Q: What does r2SCAN + Boltzmann transport with a constant mean free path give for monoclinic Nb6C5 (C2/m) (r2SCAN structure, axes c < a < b) (remark: not checked against measurements)?
A: The relative resistivity change in a transverse magnetic field (orbital effect, averaged over three axes, B times mean free path of 100 T nm) is 2.2 %, the relative resistivity change in a transverse magnetic field (orbital effect, averaged over three axes, B times mean free path of 1000 T nm) is 70 %, the orbital Δρ/ρ (B ∥ I, three-axis average, Bℓ = 100 T nm) is 0.95 % and the orbital Δρ/ρ (B ∥ I, three-axis average, Bℓ = 1000 T nm) is 20 %.

Q: What does HSE06 + Boltzmann transport with a constant mean free path give for Hf$_{3}$Nb$_{2}$Ga$_{3}$ (P6$_{3}$/mcm, No. 193) (r2SCAN-relaxed structure) (remark: not checked against measurements)?
A: The relative resistivity change in a transverse magnetic field (orbital effect, averaged over three axes, B times mean free path of 100 T nm) is 2.8 %, the relative resistivity change in a transverse magnetic field (orbital effect, averaged over three axes, B times mean free path of 1000 T nm) is 55 %, the orbital Δρ/ρ (B ∥ I, three-axis average, Bℓ = 100 T nm) is 1.3 % and the orbital Δρ/ρ (B ∥ I, three-axis average, Bℓ = 1000 T nm) is 20 %.

Q: What does r2SCAN + Boltzmann transport with a constant mean free path give for delafossite palladium cobaltate (R$\bar{3}$m, No. 166) (r2SCAN-relaxed structure) (remark: not checked against measurements)?
A: The relative resistivity change in a transverse magnetic field (orbital effect, averaged over three axes, B times mean free path of 100 T nm) is 0.17 %, the relative resistivity change in a transverse magnetic field (orbital effect, averaged over three axes, B times mean free path of 1000 T nm) is 13 %, the orbital Δρ/ρ (B ∥ I, three-axis average, Bℓ = 100 T nm) is 0.012 % and the orbital Δρ/ρ (B ∥ I, three-axis average, Bℓ = 1000 T nm) is 0.81 %.

Q: What does HSE06 + Boltzmann transport with a constant mean free path give for alpha-ThSi2-type lanthanum digermanide (r2SCAN-relaxed structure) (remark: not checked against measurements)?
A: The relative resistivity change in a transverse magnetic field (orbital effect, averaged over three axes, B times mean free path of 100 T nm) is 3.2 %, the relative resistivity change in a transverse magnetic field (orbital effect, averaged over three axes, B times mean free path of 1000 T nm) is 85 %, the orbital Δρ/ρ (B ∥ I, three-axis average, Bℓ = 100 T nm) is 1.9 % and the orbital Δρ/ρ (B ∥ I, three-axis average, Bℓ = 1000 T nm) is 33 %.

Task: estimate the r2SCAN + Boltzmann transport with a constant mean free path result for La$_{3}$HfSb$_{5}$ (P6$_{3}$/mcm, No. 193) (r2SCAN-relaxed structure) (remark: not checked against measurements; without dispersion, so weakly bound layers or chains may lie too far apart).
Answer: relative resistivity change in a transverse magnetic field (orbital effect, averaged over three axes, B times mean free path of 100 T nm) 2.4 %, relative resistivity change in a transverse magnetic field (orbital effect, averaged over three axes, B times mean free path of 1000 T nm) 35 %, orbital Δρ/ρ (B ∥ I, three-axis average, Bℓ = 100 T nm) 1.6 % and orbital Δρ/ρ (B ∥ I, three-axis average, Bℓ = 1000 T nm) 15 %

Task: estimate the PBEsol + Boltzmann transport with a constant mean free path result for LaRh$_{2}$P$_{2}$ (P4/nmm, No. 129) (r2SCAN-relaxed structure) (remark: not checked against measurements).
Answer: relative resistivity change in a transverse magnetic field (orbital effect, averaged over three axes, B times mean free path of 100 T nm) 2.0 %, relative resistivity change in a transverse magnetic field (orbital effect, averaged over three axes, B times mean free path of 1000 T nm) 45 %, orbital Δρ/ρ (B ∥ I, three-axis average, Bℓ = 100 T nm) 1.0 % and orbital Δρ/ρ (B ∥ I, three-axis average, Bℓ = 1000 T nm) 16 %

Q: What does HSE06 + Boltzmann transport with a constant mean free path give for Zr5Sn3 (P63/mcm) (r2SCAN structure) (remark: not checked against measurements)?
A: The relative resistivity change in a transverse magnetic field (orbital effect, averaged over three axes, B times mean free path of 100 T nm) is 1.7 %, the relative resistivity change in a transverse magnetic field (orbital effect, averaged over three axes, B times mean free path of 1000 T nm) is 42 %, the orbital Δρ/ρ (B ∥ I, three-axis average, Bℓ = 100 T nm) is 0.67 % and the orbital Δρ/ρ (B ∥ I, three-axis average, Bℓ = 1000 T nm) is 14 %.

Task: estimate the r2SCAN + spin-orbit coupling + Boltzmann transport with a constant mean free path result for MgIn (P4/mmm) (r2SCAN structure) (remark: not checked against measurements).
Answer: relative resistivity change in a transverse magnetic field (orbital effect, averaged over three axes, B times mean free path of 100 T nm) 0.94 %, relative resistivity change in a transverse magnetic field (orbital effect, averaged over three axes, B times mean free path of 1000 T nm) 24 %, orbital Δρ/ρ (B ∥ I, three-axis average, Bℓ = 100 T nm) 0.28 % and orbital Δρ/ρ (B ∥ I, three-axis average, Bℓ = 1000 T nm) 5.4 %

Q: What does r2SCAN + Boltzmann transport with a constant mean free path give for γ-Nb4N3 (I4/mmm) (r2SCAN structure) (remark: not checked against measurements)?
A: The relative resistivity change in a transverse magnetic field (orbital effect, averaged over three axes, B times mean free path of 100 T nm) is 0.85 %, the relative resistivity change in a transverse magnetic field (orbital effect, averaged over three axes, B times mean free path of 1000 T nm) is 26 %, the orbital Δρ/ρ (B ∥ I, three-axis average, Bℓ = 100 T nm) is 0.25 % and the orbital Δρ/ρ (B ∥ I, three-axis average, Bℓ = 1000 T nm) is 5.4 %.

Q: What does PBEsol + Boltzmann transport with a constant mean free path give for 1H-CaAlSi (r2SCAN-relaxed structure) (remark: not checked against measurements)?
A: The relative resistivity change in a transverse magnetic field (orbital effect, averaged over three axes, B times mean free path of 100 T nm) is 0.48 %, the relative resistivity change in a transverse magnetic field (orbital effect, averaged over three axes, B times mean free path of 1000 T nm) is 20 %, the orbital Δρ/ρ (B ∥ I, three-axis average, Bℓ = 100 T nm) is 0.27 % and the orbital Δρ/ρ (B ∥ I, three-axis average, Bℓ = 1000 T nm) is 13 %.

Q: What does r2SCAN + spin-orbit coupling + Boltzmann transport with a constant mean free path give for RhTe (rhodium monotelluride) (P6$_{3}$/mmc, No. 194) (r2SCAN-relaxed structure) (remark: not checked against measurements)?
A: The relative resistivity change in a transverse magnetic field (orbital effect, averaged over three axes, B times mean free path of 100 T nm) is 1.6 %, the relative resistivity change in a transverse magnetic field (orbital effect, averaged over three axes, B times mean free path of 1000 T nm) is 40 %, the orbital Δρ/ρ (B ∥ I, three-axis average, Bℓ = 100 T nm) is 0.48 % and the orbital Δρ/ρ (B ∥ I, three-axis average, Bℓ = 1000 T nm) is 10 %.

Task: estimate the LAK + Boltzmann transport with a constant mean free path result for Lu3Ru2Ge3 (Cmcm) (r2SCAN structure, axes a < b < c) (remark: not checked against measurements).
Answer: relative resistivity change in a transverse magnetic field (orbital effect, averaged over three axes, B times mean free path of 100 T nm) 1.5 %, relative resistivity change in a transverse magnetic field (orbital effect, averaged over three axes, B times mean free path of 1000 T nm) 38 %, orbital Δρ/ρ (B ∥ I, three-axis average, Bℓ = 100 T nm) 0.58 % and orbital Δρ/ρ (B ∥ I, three-axis average, Bℓ = 1000 T nm) 10 %